{"compound": "hexagonal hafnium gold zinc carbide Hf4AuZnC2(11-20) surface", "space_group": "P-6m2", "system": "4.9 Å film", "method": "r2SCAN", "vacuum work function [eV]": 3.50}
{"compound": "cubic Au3In4 intermetallic", "space_group": "I-43d", "system": "neutral antisite Au on the In sublattice, 28-atom cell", "method": "r2SCAN", "average outward displacement of the defect's nearest neighbors [Å]": -0.033, "maximum host-atom displacement [Å]": 0.128}